CH3OH on the dmpd-covered Ru(10-15) surface (1.2 dmpd nm⁻²) (1.69 nm² cell, dmpd: 2,4-dimethylpentadienyl) was studied in rev-vdW-DF2 (remark: this method missed its lab check on clean surfaces), where its adsorption energy (negative if bound) equals -0.95 eV. Within RPBE//rev-vdW-DF2, dissociation of adsorbed AlI3 into AlI2* and I* on the Al/Ni-terminated (110) surface of NiAl at a Cp precoverage of 3.7 nm⁻² (in-plane cell area 1.64 nm²) (remark: the barrier may be too high, as the path starts above the reactants' lowest state; the saddle has no imaginary mode on a rigid slab; any barrier to entering the layer is left out) is found to have an energy of the transition state relative to the gas-phase reactant of 1.52 eV. Within harmonic transition-state theory on rev-vdW-DF2, dissociation of adsorbed AlH3I into AlH3* and I* on Al-terminated ZrAl3(110) (D0₂₃ structure) (remark: this method missed its lab check on barriers) is found to have a log10 of the forward rate constant in s⁻¹ (200 °C) of 11.7, a log10 of the forward rate constant in s⁻¹ (300 °C) of 11.8, a log10 of the forward rate constant in s⁻¹ (400 °C) of 11.9 and a log10 of the backward rate constant in s⁻¹ (300 °C, per site at unit coverages) of 8.7. The Ti-H pair (Ti(Hf)–H(i)) in monoclinic HfO2 (P21/c, no. 14) (overall spin moment 1 μB when the defect charge is 0, 0 μB when it is -1, metastable arrangement when it is 0) was studied in DD-r2SCAN (remark: one charge is never the lowest (negative U); a lower electronic state was found; one vibration describes it poorly; such values missed their lab check), where its Huang Rhys factor (charge 0, from the geometry of charge -1) equals 35, its effective phonon energy (charge 0, along the 0/-1 configuration coordinate) equals 100 meV, its Huang Rhys factor (charge -1, from the geometry of charge 0) equals 32 and its effective phonon energy (charge -1, along the 0/-1 configuration coordinate) equals 79 meV.